First-principles data

rutile TiO2 [P42/mnm], Ni on Ti's site, net spin 1 μB at charge +1 and 0 μB at charge 0 by HISS (remark: one charge is never the lowest (negative U); the spin is unsure; the same atoms are lower as another defect; a lower electronic state was found; depends on the cell's size; such values missed their lab check) => vertical optical emission energy, conduction band to defect, charge +1 before capture 2.11 eV
wet-etch reaction in which aqueous F⁻ breaks the Si-Si bond of silicon modeled as a SiH(SiH₃)₂-SiH₃ cluster, 1 further explicit water, etchant at 1 mol/L, associative path by LC-ωPBE-D3(BJ)/SMD//B3LYP-D4 (remark: this method missed its lab check; with so few waters the separated reactants lie too high, so the etchant seems too reactive) => complexation free energy at 25 °C (reactant complex minus separated reactants) 25.3 kJ mol⁻¹, ΔG(INT1, adduct) at 25 °C relative to separated reactants 27.1 kJ mol⁻¹, G_rel of the second TS (Si–Si bond rupture, 25 °C, zero at the isolated reactants) 97.0 kJ mol⁻¹, G_rel of intermediate 2 after bond scission and attachment of a new group to the center (25 °C, reference: separated reactants) 85.1 kJ mol⁻¹, Gibbs energy at 25 °C of the third activated complex (formation of the Si–O bond and transfer of hydrogen) taking the separated reactants as zero 91.4 kJ mol⁻¹, Gibbs free energy of the product complex relative to the separated reactants at 25 °C -27.3 kJ mol⁻¹